We ran r2SCAN+rVV10 with HSE06 band edges on Sr₃P₄(100) on top of PtP₂(100), lattice match 2 and found that its valence band lineup (Sr₃P₄ measured from PtP₂) is 0.213 eV and its conduction band lineup (Sr₃P₄ measured from PtP₂) is -0.0434 eV.